Computed values

formula, symmetry, case, theory, remark, result
HfN (hafnium(III) nitride), "P63/mmc, #194", -, rSCAN, -, density of states within about 0.2 eV of the Fermi level 0.317 states/eV per atom; mean Fermi velocity 6.331 10⁵ m/s
Mo5Co3Pt2, "P4/mmm, #123", -, PBEsol, -, density of states within about 0.2 eV of the Fermi level 0.684 states/eV per atom
TaPtS2Se2, "P-3m1, #164", "biaxial ε_∥ = +1%, (0001) plane", MS2, -, density of states within about 0.2 eV of the Fermi level 0.329 states/eV per atom
SbTaAs2Cl2, P-6m2, -, vdW-DF-cx, -, density of states within about 0.2 eV of the Fermi level 0.514 states/eV per atom
YAl2Si2, "P-3m1, #164", "uniaxial ε_[1-100] = +2.4%, ε_⊥ = 0", LAK, -, density of states within about 0.2 eV of the Fermi level 0.298 states/eV per atom
Ti4Co5Ni, "P4/mmm, #123", -, PBE, doubtful, density of states within about 0.2 eV of the Fermi level 1.086 states/eV per atom; largest spin moment on one atom 0.980 μB
Nb (columbium), -, -, AM05, -, density of states within about 0.2 eV of the Fermi level 1.520 states/eV per atom; mean Fermi velocity 5.582 10⁵ m/s
Nb2CN, P4/mmm, -1% biaxial strain in the (001) plane, LDA, -, density of states within about 0.2 eV of the Fermi level 0.434 states/eV per atom; mean Fermi velocity 7.751 10⁵ m/s
AgIr3Ni2, P3m1, -, PBE, -, density of states within about 0.2 eV of the Fermi level 1.249 states/eV per atom; spin polarisation near the Fermi level -14.51 %; largest spin moment on one atom 0.752 μB
antiperovskite Cr3GaN, -, uniaxial strain ε = -1.5% along [111], PBE, -, "density of states within about 0.2 eV of the Fermi level 1.037 states/eV per atom; energy relative to the unstrained cell 1.778 meV/atom; uniaxial stress, positive in tension -3.420 GPa"
CaCrMoO6, "P312, #149", in the unit cell of CaTiMoO6, LDA, -, density of states within about 0.2 eV of the Fermi level 0.549 states/eV per atom; spin polarisation near the Fermi level 100 %; largest spin moment on one atom 1.752 μB
TiMoCo6, "P-6m2, #187", "biaxial ε_∥ = -1.2%, (0001) plane", PBEsol, -, "density of states within about 0.2 eV of the Fermi level 0.901 states/eV per atom; energy relative to the unstrained cell 5.611 meV/atom; mean in-plane stress, positive in tension -7.173 GPa"
Sr2TiNbO6, "P4/mmm, #123", "biaxial ε_∥ = -0.8%, (110) plane", PBE, -, density of states within about 0.2 eV of the Fermi level 0.207 states/eV per atom
PdNi5Sn2, "Pmm2, #25", under +6.75% shear between [100] and [010], rev-vdW-DF2, -, density of states within about 0.2 eV of the Fermi level 0.671 states/eV per atom; energy relative to the unstrained cell 11.80 meV/atom; shear stress 4.042 GPa
Zr2NiZnGe2, "Immm, #71", "(010)-plane biaxial strain: -2.4%, cell clamped out of plane", PBEsol, -, "density of states within about 0.2 eV of the Fermi level 0.413 states/eV per atom; energy relative to the unstrained cell 21.66 meV/atom; mean in-plane stress, positive in tension -9.346 GPa"
TaCrCN, "Pmm2, #25", under an applied pressure of 4 GPa, PBE, doubtful, density of states within about 0.2 eV of the Fermi level 0.188 states/eV per atom; mean Fermi velocity 2.836 10⁵ m/s